Calculated properties

B3LYP-D4/C-PCM with no outer waters gives aqueous [Au(NH2OH)(OH)] (linear, singlet, ligand bound by 1 amine N, protonated at O on N; ligand, in any protonation state: hydroxylamine) a gold–amine nitrogen bond length of 2.066 Å and an Au–OH bond length of 2.005 Å.